Computed values

## β-Si3N4 (P63/m), Ti on Si's site next to interstitial H, charge -2, spin 1/2, about Cs symmetry, nucleus: N with 2 Si at 1.62 to 1.67 Å and 1 Ti at 1.98 Å, 1.98 Å from the atom with the most spin, mean of 2 alike
DD-PBE0 on HSE06 geometries results
¹⁴N isotropic hyperfine coupling constant: -2.78 MHz
b(¹⁴N) in A∥ = a + 2b: 1.32 MHz
quadrupolar coupling constant C_Q for nitrogen-14: 1.22 MHz
Voronoi spin population of the atom: 0.032 electrons

## wurtzite gallium nitride, oxygen–vacancy defect pair (O_N–V_Ga), charge -1, spin 1/2, about C1 symmetry, nucleus: N with 4 Ga at 1.94 to 1.96 Å, 2.97 Å from the atom with the most spin
PBEsol on HSE06 geometries results
¹⁴N isotropic hyperfine coupling constant: 2.85 MHz
b(¹⁴N) in A∥ = a + 2b: 1.96 MHz
quadrupolar coupling constant C_Q for nitrogen-14: -0.13 MHz
Voronoi spin population of the atom: 0.036 electrons

## sinoite (disilicon dinitride oxide), boron–hydrogen defect pair (B_Si–Hᵢ), charge +1, spin 1/2, about C1 symmetry, nucleus: N with 1 B at 1.52 Å and 2 Si at 1.73 to 1.74 Å, 2.57 Å from the atom with the most spin
hybrid DFT (HSE06) results
¹⁴N isotropic hyperfine coupling constant: 3.52 MHz
b(¹⁴N) in A∥ = a + 2b: 4.21 MHz
quadrupolar coupling constant C_Q for nitrogen-14: -2.05 MHz
quadrupole asymmetry parameter: 0.30
Voronoi spin population of the atom: 0.077 electrons
site-projected net spin of s character (PAW sphere): 0.002 electrons

## wurtzite AlN (P63mc), O on N's site next to interstitial H, charge +1, spin 1/2, about Cs symmetry, nucleus: N with 4 Al at 1.89 to 1.91 Å and 1 H at 2.08 Å, 2.08 Å from the atom with the most spin, mean of 2 alike
hybrid DFT (HSE06) results
remark: this charge is never the stable one
¹⁴N isotropic hyperfine coupling constant: 15.5 MHz
b(¹⁴N) in A∥ = a + 2b: 4.62 MHz
quadrupolar coupling constant C_Q for nitrogen-14: 0.44 MHz
quadrupole asymmetry parameter: 0.17
Voronoi spin population of the atom: 0.084 electrons
site-projected net spin of s character (PAW sphere): 0.006 electrons